{"formula": "K2NiAs2", "sg": "Cmcm", "xc": "r²SCAN+rVV10", "calculated VBM–CBM gap [eV]": 0.33}
{"formula": "barium scandium selenide (BaSc2Se4)", "sg": "Pnma", "xc": "HSE06", "calculated VBM–CBM gap [eV]": 1.75}
{"formula": "GaP (gallium phosphide)", "xc": "HSE06", "calculated VBM–CBM gap [eV]": 2.26, "experiment": "band gap 2.2 eV"}
{"formula": "RbGaO2", "sg": "R-3m", "xc": "r²SCAN", "calculated VBM–CBM gap [eV]": 3.78}